| Formula | Space group | System | Theory | Result |
|---|---|---|---|---|
| ordered HgS0.4Te0.6 | I-4m2, #119 | sheared by +3.38% between the [001] and [110] axes | r2SCAN | strain energy 1.376 meV per atom; tangential stress 0.446 GPa |
| ordered Mg0.25Hg0.75S0.625Se0.375 | P3m1, #156 | +2.4% (11-20) biaxial strain, out-of-plane dimension fixed | PBEsol | strain energy 10.46 meV per atom; half-trace of the in-plane stress tensor (compression negative) 2.617 GPa |
| HfCe2O6 | P-3m1, #164 | -3% [0001] uniaxial strain | SevenNet-0+D3(BJ) (machine-learned potential) | strain energy 6.175 meV per atom; σ (uniaxial, tension positive) -5.291 GPa |
| Mo4SeTe7 | P3m1 | -3.6% biaxial strain in the (0001) plane, other dimensions held | rev-vdW-DF2 | strain energy 36.10 meV per atom; half-trace of the in-plane stress tensor (compression negative) -6.840 GPa |
| C18H8N4O2 | C2/m, #12 | -1% [100] uniaxial strain | r2SCAN+D3(BJ) | strain energy 0.038 meV per atom; σ (uniaxial, tension positive) -0.101 GPa |
| AuLaO2 | Pnnm, #58 | +1% (010) biaxial strain | PBEsol | strain energy 1.619 meV per atom; half-trace of the in-plane stress tensor (compression negative) 1.602 GPa |
| CuLiRbAs | P2_1/m, #11 | +2% (001) biaxial strain | SevenNet-l3i5 (machine-learned potential) | strain energy 2.421 meV per atom; half-trace of the in-plane stress tensor (compression negative) 0.734 GPa |
| ordered SnS1.5Se0.5 | C2/m, #12 | -1% (001) biaxial strain | CHGNet 0.3.0+D3(BJ) (machine-learned potential) | strain energy 0.616 meV per atom; half-trace of the in-plane stress tensor (compression negative) -0.434 GPa |
| tetragonal beta-Bi2O3 | - | +0.5% (001) biaxial strain | PET-OMAD-S (machine-learned potential) | strain energy 0.155 meV per atom; half-trace of the in-plane stress tensor (compression negative) 0.294 GPa |
| LaYNi2Ge4 | Amm2 | +1.5% biaxial strain in the (001) plane | PET-OMAD-S (machine-learned potential) | strain energy 2.636 meV per atom; half-trace of the in-plane stress tensor (compression negative) 1.655 GPa |
| α-CF4 | C2/c, #15 | +1.5% (001) biaxial strain, out-of-plane dimension fixed | r2SCAN+D3(BJ) | strain energy 0.279 meV per atom; half-trace of the in-plane stress tensor (compression negative) 0.223 GPa |
| 21R-SiC | R3m, #160 | sheared by +6.75% between the [1-100] and [11-20] axes | Tersoff (force field) | strain energy 26.46 meV per atom; tangential stress 12.04 GPa |
| AgSb2F12 | P-1 | +0.8% biaxial strain in the (001) plane | rVV10 | strain energy 0.140 meV per atom; half-trace of the in-plane stress tensor (compression negative) 0.251 GPa |
| NbTaO5 | Pm, #6 | +2.4% (001) biaxial strain, out-of-plane dimension fixed | PET-OMat-S (machine-learned potential) | strain energy 24.98 meV per atom; half-trace of the in-plane stress tensor (compression negative) 11.14 GPa |
| ordered Na0.8Li0.2I | R-3m, #166 | -1% (11-20) biaxial strain | SevenNet-l3i5 (machine-learned potential) | strain energy 0.594 meV per atom; half-trace of the in-plane stress tensor (compression negative) -0.289 GPa |
| ordered Mg0.25Hg0.75S | R3m, #160 | +4.5% (11-20) biaxial strain, out-of-plane dimension fixed | PBEsol | strain energy 36.90 meV per atom; half-trace of the in-plane stress tensor (compression negative) 4.899 GPa |
| Al2CoPd6 | Fmmm, #69 | +2% (001) biaxial strain | PET-OMat-S (machine-learned potential) | strain energy 6.456 meV per atom; half-trace of the in-plane stress tensor (compression negative) 3.349 GPa |
| LaTaN2O | Fmmm | +1.5% biaxial strain in the (001) plane, other dimensions held | PET-MAD-S 1.6+D3(BJ) (machine-learned potential) | strain energy 8.033 meV per atom; half-trace of the in-plane stress tensor (compression negative) 6.335 GPa |
| Ag2MgSiTe4 | I-42m, #121 | -0.5% [110] uniaxial strain | PET-OMAD-S (machine-learned potential) | strain energy 0.132 meV per atom; σ (uniaxial, tension positive) -0.217 GPa |
| Cu4AuCa2As3 | P-4m2, #115 | +1.2% (001) biaxial strain | PET-OMAD-S (machine-learned potential) | strain energy 1.348 meV per atom; half-trace of the in-plane stress tensor (compression negative) 1.022 GPa |
| HfFe4Zr | F-43m | +2% uniaxial strain along [001] | PET-OMat-S (machine-learned potential) | strain energy 2.441 meV per atom; σ (uniaxial, tension positive) 2.742 GPa |
| ordered Ge0.5Si0.5O2 | P-42_1m, #113 | -0.8% (001) biaxial strain | SCAN | strain energy 2.120 meV per atom; half-trace of the in-plane stress tensor (compression negative) -4.238 GPa |
| Ni2Ir2Ru3 | R-3m, #166 | +1% (10-10) biaxial strain | MACE-MPA-0 (machine-learned potential) | strain energy 4.180 meV per atom; half-trace of the in-plane stress tensor (compression negative) 4.909 GPa |
| Co2Ni3Pd3 | P2/m | -2% uniaxial strain along [010] | EAM (force field) | strain energy 2.466 meV per atom; σ (uniaxial, tension positive) -3.263 GPa |
| CuRhLu2Ge4 | Amm2, #38 | -3% [010] uniaxial strain | MACE-MPA-0 (machine-learned potential) | strain energy 1.261 meV per atom; σ (uniaxial, tension positive) -0.831 GPa |
| ordered HgGeP0.5As1.5 | C2, #5 | -1% (001) biaxial strain | r2SCAN | strain energy 2.041 meV per atom; half-trace of the in-plane stress tensor (compression negative) -1.272 GPa |
| Co4Y2Si3P | P4mm, #99 | +2% [110] uniaxial strain | PET-OMat-S (machine-learned potential) | strain energy 3.626 meV per atom; σ (uniaxial, tension positive) 3.841 GPa |
| Y4PtAl3 | Pmm2 | -4.5% biaxial strain in the (010) plane, other dimensions held | MACE-MPA-0 (machine-learned potential) | strain energy 43.57 meV per atom; half-trace of the in-plane stress tensor (compression negative) -7.183 GPa |
| ZnPo | P63mc | +2% biaxial strain in the (0001) plane | r2SCAN+SOC | strain energy 6.073 meV per atom; half-trace of the in-plane stress tensor (compression negative) 1.466 GPa |
| MgBa2SeO6 | Fm-3m, #225 | +2.4% (001) biaxial strain | LDA | strain energy 8.798 meV per atom; half-trace of the in-plane stress tensor (compression negative) 4.763 GPa |
| ordered Hf0.5Zr0.5I2Cl | C2, #5 | -2% (001) biaxial strain | LDA | strain energy 2.959 meV per atom; half-trace of the in-plane stress tensor (compression negative) -0.663 GPa |
| Ti5Ni3 | P4/mmm | -1.2% biaxial strain in the (001) plane | SevenNet-0 (machine-learned potential) | strain energy 1.606 meV per atom; half-trace of the in-plane stress tensor (compression negative) -1.472 GPa |